Simulation summary

With r2SCAN, we obtain for near-interface V_O for SiO2 on the polar c-plane faces of 4H-SiC (5.2 Å into the amorphous SiO2 from interface 1, the Si face, (0001), of 4H-SiC against SiO2, total charge 0, reaction: Si-Si + NH3 → Si-NH2 + H-Si) (remark: one path at one site in one model; an end point may not be fully relaxed; more than one step, with one saddle converged; the path dips below its start; the reactants have a lower arrangement; only H's modes are counted, with one too many at the saddle; not checked against measurements) a zero-point energy contribution to the forward reaction barrier for hydrogen (¹H) of -0.043 eV, a ZPE correction to the forward barrier (D) of -0.031 eV, a zero-point energy correction to the reverse barrier for hydrogen of 0.045 eV, a ZPVE correction to the reverse reaction barrier with D of 0.032 eV, a ZPE correction to the reaction energy (H) of -0.089 eV and a zero-point energy contribution to ΔE of reaction, with deuterium of -0.063 eV.